Calculated properties

Crystal  Space group  Case  Theory  Result
TiNbSi4  F222  -1.6% [100] uniaxial strain  DFT (PBEsol)  cell length a 4.700 angstrom; lattice parameter b 8.255 angstrom; lattice parameter c 8.616 angstrom; D_calc 5.029 g/cm3; avg. NN distance rNN 2.533 angstrom; smallest first-neighbour distance of silicon 2.516 angstrom
Zr2Fe2AsI  R3m  at 2.5 GPa  DFT (PBE)  cell length a 4.197 angstrom; lattice parameter c 20.72 angstrom; D_calc 7.818 g/cm3; avg. NN distance rNN 2.517 angstrom; smallest first-neighbour distance of iodine 2.583 angstrom; first-shell I bond distance (max.) 2.605 angstrom